DFT results

Q: What does B2GP-PLYP-D3(BJ)//ωB97X-D3(BJ) give for e + W(CO)2(PH3) → PH3 + W(CO)2+ + 2e (dissociative ionization, gas phase) (remark: not checked against measurements; a ground state's spin is unsure)?
A: The thermochemical threshold energy at 0 K is 9.80 eV.